DFT results

[r2SCAN meta-GGA] MnFe [#129], (110) facet: specific surface energy = 2.02 J/m2
[r2SCAN+rVV10] Sn3S5 [#11]: density = 4.44 g/cm³, crystal binding energy relative to isolated atoms = 3.73 eV atom⁻¹
[r2SCAN+rVV10] La(ClO2)(SO4) [#12], no spin: average volume per atom = 15.7 Å³/atom
[r2SCANh] ordered Sr0.5Ca0.5HfTa2O6 [#47]: calculated band gap = 0.19 eV
[r2SCAN+rVV10] SrRhCuGe2 [#119]: magnetization M = 0.00 μB/atom
[PBEsol+DMFT at 600 K with a fixed double counting] NiScGa2S5 [#160]: DMFT magnetic-ion character of the band-edge states (lesser of the two edge values, 0 if there is no gap or a broad band defines it) = 0.00 %
[r2SCAN meta-GGA] MnCoAl [#136]: formation enthalpy = -0.35 eV atom⁻¹
[r2SCAN+U] Cu3NiO5 [#2]: density = 5.72 g/cm³, ΔE vs. competing phases = 45 meV/atom
[DFT (PBEsol)] Co4PdZn5 [#4]: average volume per atom = 12.2 Å³/atom
[r2SCAN meta-GGA] cubic KTaO3, (100) facet (remark: may be polar): specific surface energy = 1.56 J/m2
[r2SCAN meta-GGA] CuSi3 [#74]: average volume per atom = 17.9 Å³/atom
[r2SCAN+rVV10] Rb2(NH2)Cl [#59]: average volume per atom = 18.8 Å³/atom
[r2SCAN meta-GGA] CaCoCrWSe6 [#2]: formation enthalpy = -0.84 eV atom⁻¹
[r2SCAN+U] Li4Mn3Sn2O9 [#185]: net magnetization μ₀M with unconstrained spin directions = 0.00 T, net moment per magnetic atom from an unconstrained noncollinear calculation = 0.00 μ_B
[r2SCAN+rVV10] Sc3BSe6 [C2/m]: calculated direct band gap = 1.00 eV
[r2SCAN+rVV10] BiMoO4 [P21/c]: max. atomic moment = 0.07 μ_B, saturation magnetic polarisation J_s = 0.01 T, magnitude of the spin polarisation of the Fermi-level density of states = 26 %